Calculated properties

aqueous C2H2N3⁻, singlet; ligand, in any protonation state: 1,2,4-triazole by B3LYP-D4/C-PCM with 12 explicit outer waters → average number of HBs donated to the outer solvating waters 0.0, ⟨n_HB⟩ accepted from outer-shell waters 5
amorphous SiO2 surface with an OH density of 4.1 nm⁻², reaction O-H* + Ru(tmm)(CO)3 → O-Ru(CO)3(tmm·H)* (Ru(tmm)(CO)3 = tricarbonyl(trimethylenemethane)ruthenium) at a full inhibitor layer of (3-aminopropyl)triethoxysilane (bound by APTES + H* → SiC7H18NO2* + C2H6O; 1.4 per nm²), less one molecule per cell,, A = 1.45 nm² per cell by optB88-vdW//r2SCAN+rVV10 (remark: not checked against measurements; one patch of a glass that a learned potential made; the slab has a lower form) → energy change of reaction from isolated reactants to adsorbed products -1.05 eV
O vacancy with one H inside, in amorphous GaZnO (cation ratio Ga:Zn = 1:1), averaged over sites by HSE06 (relaxed in HSE06) (remark: a learned potential made the glass; not checked against measurements) → ΔE_fill per H from H2 gas, empty vacancy q = 0, filled vacancy q = +1, E_F at CBM (negative = energetically favourable) 0.17 eV, ΔE_fill per H from H2 gas, empty vacancy q = +2, filled vacancy q = +1, E_F at CBM (negative = energetically favourable) -1.17 eV
amorphous In-Ga oxide (In:Ga = 1:1), In atom (bonded to 6 O at 2.10 to 2.36 Å), defect-free, quenched sample 4 by HSE06 on r2SCAN geometries (remark: such values missed their lab check, which had only other elements; a learned potential made the glass) → ¹¹⁵In quadrupolar coupling constant C_Q -189 MHz
Cu2O(100) with 5.6 bridging OH per nm² (a model of copper's native oxide), RuO4 adsorbed, 1.43 nm² cell by HSE06-D3(BJ)//r2SCAN+rVV10 (remark: not checked against measurements; an electron probably moves on adsorption; its electronic state is in doubt) → molecular ΔE_ads (negative for binding) -1.46 eV
EtSH adsorbed on hydroxylated α-Al2O3(0001), with 15.3 bridging OH per nm², coverage 0.73 per nm², intact by HSE06-D3//r2SCAN+rVV10 (remark: not checked against measurements) → binding energy to the surface (negative if bound) -0.66 eV
uncovered monoclinic HfO2 (-111), reaction Hf(CF3COO)* + CF3COOH(g) → Hf(CF3COO)2* + H* (on O) at a top Hf atom (originally bonded to 6 O), surface area of 1.31 nm² per cell by r2SCAN+rVV10 (remark: not checked against measurements; a state may be metastable) → reaction energy for uptake of the ligand -2.06 eV
wurtzite GaN [P63mc], Fe on Ga's site next to a vacancy of Ga, charge -3, spin 5/2, about C1 symmetry, nucleus: Ga with 4 N at 1.85 to 1.99 Å, 3.14 Å from the atom with the most spin by PBEsol on HSE06 geometries (remark: the isotropic part lacks core polarization) → gallium-69 contact hyperfine constant 28.1 MHz, b(⁶⁹Ga) (axial hf term, A∥ = a + 2b) 1.88 MHz
gas-phase reaction CoCp(CO)(PH3) → CoCp(PH3) + CO by PBE0-D3(BJ) → d(Co-C) to the leaving ligand in the reactant 1.707 Å, Σ(Wiberg-Mayer bond orders) to the leaving ligand 1.07, compliance-based force constant of the bond that breaks 378 N/m, total Bader charge of the departing ligand in the reactant complex -0.27 e, unrelaxed electronic dissociation energy 168 kJ mol⁻¹
subsurface oxygen occupying an interstitial position in Si-terminated NbSi2(10-12), O: 1.0 at./nm², strongest-binding site ≤ 2.15 Å deep by rev-vdW-DF2 → largest atomic displacement in the host lattice 1.13 Å, strain energy in the host matrix 1.47 eV
rutile modification of TiO2, (101) film strained 50% of the way to the lattice of MoO2, space group P1, the ideal rutile cell's axes by LDA (remark: the same calculation in r2SCAN+rVV10 missed its lab check; its symmetry isn't settled; r2SCAN+rVV10 missed a lab check of how strain shifts anatase's soft mode; undoped rutile TiO2 comes out much too soft) → soft-mode frequency (E ∥ a) 79 cm⁻¹, soft-mode frequency along the b axis 80 cm⁻¹, soft-mode frequency ω_s in the c direction 79 cm⁻¹, soft-mode fraction of the ionic dielectric constant along a 0.52, ratio of the soft-mode dielectric strength to the ionic permittivity along b 0.37, soft-mode share of the c-axis lattice permittivity 0.86
sinoite (Si2N2O), (V_{O} + Al_{Si}) complex, net charge +1 e by r2SCAN (remark: the vacancy's electrons may be shared out unevenly) → mean Bader charge on 3 N atoms at 2.1 Å from the defect centre -2.32 e, q_Bader(Si) for one atom 3.0 Å from the defect center 3.13 e, q_Bader(Si) for one atom 3.1 Å from the defect center 2.94 e, mean Bader charge on 2 Si atoms at 3.2 Å from the defect centre 3.13 e, q_Bader(N) for one atom 3.2 Å from the defect center -2.31 e, mean Bader charge on 2 Si atoms at 3.3 Å from the defect centre 3.13 e